EuSn (Cmcm) was studied in r2SCAN, where its ⟨ε$_2$^inter⟩ (800–2500 nm) equals 11.
Within r2SCAN, Hf$_3$Ni$_4$Bi$_4$ (I$\bar{4}$2m) is found to have a bulk modulus B of 108 GPa.
Within r2SCAN+U, BaSrNi$_4$V$_4$O$_{16}$ (I$\bar{4}$c2) is found to have a volume of 12.1 A^3/atom.
Within r2SCAN+rVV10, Rb$_4$TlBr$_6$ (P4/mnc) is found to have a plasma frequency of 1.90 eV, a r.m.s. Fermi speed of 6.01 ×10⁵ m/s, an electrical resistivity times electron MFP of 81.4 ×10⁻¹⁶ Ω m², an ω$_p$,min of 0.19 eV, a maximum plasma frequency of 3.29 eV and an electrical resistivity times electron mean free path (ρ·λ) for transport along the best axis of 27.3 ×10⁻¹⁶ Ω m².